Simulation summary

Li14MnO8H (Cm)
functional: r²SCAN
heat of formation: -1.77 eV atom⁻¹

Ni3Rh2CdGa4Pb (P4/nmm)
functional: r²SCAN
heat of formation: -0.37 eV atom⁻¹

BiAuTe (P3m1)
functional: r2SCAN+D4
heat of formation: -0.11 eV atom⁻¹

CaBiO(CO3)F (Pca2_1)
functional: r²SCAN
heat of formation: -2.29 eV atom⁻¹

ordered W0.875Mo0.125Se2 (P-6m2)
functional: r2SCAN+rVV10
heat of formation: -0.62 eV atom⁻¹

Sc2ZrMoN4 (Pmmn)
functional: r²SCAN
heat of formation: -1.77 eV atom⁻¹

Ga(OH)F2 (Pnma)
functional: r²SCAN
heat of formation: -2.23 eV atom⁻¹

antiperovskite CoNi3N
functional: r²SCAN
heat of formation: 0.08 eV atom⁻¹